First-principles data

DFT-r2SCAN run on SrZrPI in R3m, (11-20) surface, 4.0 Å film finished: IP = 2.61 eV
evGW@r2SCAN run on AlAs5Ga5Sb in Cm finished: calculated maximum gap around the Fermi energy = 1.402 eV, calculated gap between the highest occupied and lowest unoccupied levels = 1.402 eV
mBEEF run on Pt8Te in I4/mmm, (001) surface, 7.9 Å film (remark: doubtful: it includes the strain energy of another functional's geometry) finished: surface energy per unit area = 1.59 J/m2
DFT-HSE06 run on La6AgGa in I4/mmm, (100) surface, 13.3 Å film finished: N(E) within ~0.2 eV of EF = 0.819 states/eV per atom
DFT-HSE06 run on PdPtTi in Pnma finished: N(E) within ~0.4 eV of EF = 0.425 states/eV per atom
DFT-PBEsol run on BiGaO3 in Pnma finished: mh* (harmonic average over directions) = 1.190 m_0, Hill-averaged shear modulus GH = 73.90 GPa, modulus of elasticity (Hill average) = 194.6 GPa, Poisson's ratio (Voigt–Reuss–Hill average) = 0.317, longitudinal wave speed cL in a polycrystal = 5.443 km s⁻¹
DFT (LDA) run on Mo3S5Se3V in P3m1, neutral selenium monovacancy (v_{Se}) (site 2 of 3), 36-atom cell finished: N(E) within ~0.4 eV of EF = 0.220 states/eV per atom, spin polarisation near the Fermi level = -8.03 %, total magnetic moment per cell = 1.958 Bohr magnetons, max. atomic spin moment ms = 0.745 Bohr magnetons
r2SCAN+D3(BJ) run on HfSTe in Pm finished: N(E) within ~0.4 eV of EF = 0.120 states/eV per atom
DFT-HSE06 run on Ga5Al3As4Sb4 in Cm, Sn substituting for Sb (site 1 of 4), 1 in 8 finished: calculated maximum gap around the Fermi energy = 0.276 eV, calculated gap between the highest occupied and lowest unoccupied levels = 0.000 eV
HISS+SOC run on GaMgNbOs in F-43m, (110) slab, 19.9 Å film finished: work function = 4.35 eV
r2SCAN+D3(BJ) run on I3Rb in Pnma, cesium substituting for rubidium (CsRb), 1 in 8 finished: substitutional energy = -0.17 eV
TM run on CsKNiC4N4 in C2/c, neutral K vacancy, 44-atom cell finished: total magnetic moment per cell = 1 Bohr magnetons, max. atomic spin moment ms = 0.272 Bohr magnetons
DFT-PBEsol run on Al4BaPt4, (101) slab, about 8 Å thick (on the ordered crystal's own axes) finished: lattice parameter a = 6.590 angstrom, unit cell dimension b = 6.590 angstrom, mean distance to the closest neighbouring atom = 2.509 angstrom, vertical distance between the top and bottom atoms = 7.002 angstrom
SOGGA run on Ge3OY5 in P63/mcm finished: N(E) within ~0.4 eV of EF = 0.404 states/eV per atom
mBEEF run on Sc3CoIn2 in P4/mmm finished: net magnetization = 0.08 μB per atom
DFT (LDA) run on CaMgGe in Pnma, (001) surface, 16.6 Å film (remark: doubtful: the gap is so narrow that the bands may be crossed or inverted) finished: calculated smallest direct gap = 0.034 eV